{"compound": "isolated Ag adatom on monolayer MoS2 under 1.5% biaxial tensile strain", "method": "r2SCAN+rVV10", "shortest adatom–S bond length at the global-minimum site [Å]": 2.70, "adatom height at the lowest-energy site, relative to the outermost atom of the clean surface [Å]": 1.99, "q_Bader at the most stable adsorption site [e]": 0.30, "unsigned Hirshfeld spin moment of the adatom in its ground-state adsorption site [Bohr magnetons]": 0.39}
{"compound": "isolated Fe adatom on a 1T-HfS2 monolayer", "method": "r2SCAN+rVV10", "remark": "may depend on the cell and k-mesh", "d_min(adatom–S) at the saddle point of the lowest-energy hopping path [Å]": 2.18, "elevation above the unadsorbed surface's outermost atom at the activated state of the easiest hop [Å]": 0.94, "net atomic charge from Bader analysis at the saddle of the easiest hop [e]": 0.74, "magnitude of the adatom's Hirshfeld magnetic moment (spin only) at the easiest hop's transition state [Bohr magnetons]": 2.98}